Calculated properties

PET-MAD-S 1.6+D3(BJ) (machine-learned potential) gives Al2GaIn2Sb5 (space group Imm2, No. 44) a softest optical mode frequency at q = 0 (negative if unstable) of 35.39 1/cm, an average lattice thermal conductivity at room temperature of 11.65 W/m·K and an isotopically pure lattice thermal conductivity κ_pure at room temperature, averaged over x, y and z of 11.72 W/m·K.
HSE06 predicts that Ga2NiZr6 (space group P-62m, No. 189) (at 4 GPa) has a softest optical mode frequency at q = 0 (negative if unstable) of 110.0 1/cm.
PET-OMat-S (machine-learned potential) predicts that CCrFe2Sn (space group P4/mmm, No. 123) (+3% uniaxial strain along [001]) has a softest optical mode frequency at q = 0 (negative if unstable) of 92.77 1/cm.
HSE06 predicts that Li2CdCl2Br2 (space group Cmmm) has a softest optical mode frequency at q = 0 (negative if unstable) of -52.77 1/cm.
PBEsol gives HfO2 (space group Pa-3) (on the lattice of RuO2) a softest optical mode frequency at q = 0 (negative if unstable) of -245.5 1/cm.
PBEsol predicts that InO2Ti4Zn (space group P-6m2, No. 187) (-1.2% biaxial strain in the (10-10) plane) has a softest optical mode frequency at q = 0 (negative if unstable) of 77.65 1/cm.
PET-OMAD-S (machine-learned potential) predicts that KInS (space group Pnma) has a softest optical mode frequency at q = 0 (negative if unstable) of -116.6 1/cm.
PBEsol gives Al2In3N2P3 (space group R3m, No. 160) a softest optical mode frequency at q = 0 (negative if unstable) of 39.87 1/cm.
PBEsol predicts that CdPb4STe4 (space group R-3m, No. 166) (-0.8% biaxial strain in the (0001) plane) has a softest optical mode frequency at q = 0 (negative if unstable) of 32.37 1/cm.
r2SCAN+D3(BJ) predicts that HfS6TiZr (space group P3m1, No. 156) has a softest optical mode frequency at q = 0 (negative if unstable) of 23.15 1/cm.
PET-OMat-S (machine-learned potential) gives Mo5Ru3 (space group Cmmm, No. 65) a softest optical mode frequency at q = 0 (negative if unstable) of -72.23 1/cm.
r2SCAN predicts that AsRh2SbTi2 (space group P-4m2, No. 115) has a softest optical mode frequency at q = 0 (negative if unstable) of 116.5 1/cm.